## missing O atom with 2 H atoms added, near the boundary of amorphous HfO2 on amorphous In3GaZn2O8, 2.9 Å into the a-In3GaZn2O8 from interface 1
HSE06 results
remark: one site in one model; includes a wider rearrangement of the stack; a lower structure may be missing; not checked against measurements
binding energy (positive if bound) relative to 2 separate atoms of interstitial H 6.3 Å into the amorphous In3GaZn2O8 (Fermi level at the CBM of amorphous In3GaZn2O8): -0.67 eV